CaF2, (010) film, about 8 Å thick, with Cl for the outermost F by DFT-PBE => ionization energy 6.8 eV